First-principles data

K2FeCr2O8·2H2O (#2) / r2SCAN+U / calculated Eg (direct) 1.31 eV
BaCu2HfSe4 (#23) / r2SCAN+rVV10 / calculated Eg (direct) 1.55 eV / calculated band gap including spin-orbit coupling 1.33 eV